formula  space group  system  theory  remark  result  lab value
Pd  Fm-3m  (110) surface, 9.6 Å film  PBE+rVV10L  doubtful: it includes the strain energy of another functional's geometry  surface energy 1.98 J/m2  Pd (fcc, Fm-3m): mean surface energy = 2.1 J/m²
ordered SnSSe0.5Te0.5  P3m1  bismuth incorporated on the tellurium sublattice, 1 in every 4, with -0.75% equibiaxial strain parallel to (0001) in the ordered crystal's frame  PBE+D3(BJ)  -  lattice constant a 3.764 Å; lattice constant c 12.56 Å; mean distance from the doped site to its 3 nearest neighbours 2.978 Å; change in volume per atom 2.510 %  -
TiNi8GeSi6  R3  -  r2SCAN  -  density 6.749 g/cm³; mean distance to the nearest neighbour 2.341 Å; lattice constant a 6.249 Å; lattice constant c 16.55 Å; mean distance from Ge to its 7 nearest neighbours 2.397 Å; mean distance from Ti to its 7 nearest neighbours 2.586 Å  -
ZrTi2CN2(11-20) slab  P3m1  9.3-Å-thick slab  PBEsol  -  density of states within about 0.2 eV of the Fermi level 0.449 states/eV per atom  -
Co  -  (0001) film, about 14 Å thick  PBE  -  work function 4.92 eV  -
TiSi(010) slab  Cmmm  12.7-Å-thick slab  vdW-DF-cx  doubtful: it includes the strain energy of another functional's geometry  surface energy 1.52 J/m2  -
face-centered cubic Ru(001) slab  -  13.2-Å-thick slab  LDA  -  density of states within about 0.2 eV of the Fermi level 1.332 states/eV per atom  -
Ge2SSe  P21/m  -  rev-vdW-DF2  -  volume 22.3 Å³/atom  -